Computed values

r²SCAN+rVV10 predicts that dicarbonyl(cyclopentadienyl)cobalt adsorbed on amorphous SiO2 with 4.1 OH per 100 Å² of surface (A = 1.45 nm² per cell) (remark: one patch of a glass that a learned potential made; the slab has a lower form) has a shortest distance from the molecule's O to the surface's H of 2.02 Å and a net Bader charge of the adsorbed molecule of 0.07 e. r²SCAN+rVV10 gives isopropoxodimethylaluminium adsorbed on a full inhibitor layer of (dimethylamino)trimethylsilane (bound by SiMe3(NMe2) + H* → SiC3H9* + C2H7N; 2.7 per nm²), less one molecule per cell, on amorphous Al2O3 with 7.2 OH per 100 Å² of surface (A = 1.11 nm² per cell) (remark: one patch of a glass that a learned potential made; the slab has a lower form) a shortest distance from the molecule's O to the surface's H of 1.48 Å, a shortest distance from the molecule's Al to the surface's O of 1.86 Å, a height of the precursor's Al above the undisturbed layer's top heavy atom of -1.7 Å and a net Bader charge of the adsorbed molecule of 0.07 e.